Simulation summary

reaction Ru(CH2CHCH2)2(cod)* → Ru(cyclo[CCH2CH2CHCHCH2CH2CH])(CH2CHCH2)2* + H* on Ru(0001) precovered with 1.9 CH2CHCH2 per nm², 1.59 nm² cell, cod: 1,5-cyclooctadiene
functional: harmonic transition-state theory on rev-vdW-DF2
remark: this method missed its lab check on clean surfaces' barriers; the barrier may be too high, as the path starts above the reactants' lowest state; any barrier to entering the layer is left out; may be too fast, as any rise to the separated fragments isn't counted
log10 of the reaction probability per collision from the gas (300 °C, if the layer doesn't block it): -3.1